At the GGA-PBE level, tetragonal AlLa2O6Sc (I4/m) (biaxially strained by +3% in the (001) plane) shows a volume per atom of 13 Å³/atom.
According to rVV10, orthorhombic AsB2Ga2N3 (Pmm2) (pressure: 1 GPa) has a m_h* (harmonic average over directions) of 1.358 m_e.